crystal	case	functional	E_a from the adsorbed reactant [eV]	transition-state energy relative to the gas-phase reactant [eV]
MoCl5* → MoCl4* + Cl* on Mo(110) precovered with 14.3 Zn/nm²	cell cross-section 1.12 nm^2	RPBE//rev-vdW-DF2	0.22	-1.06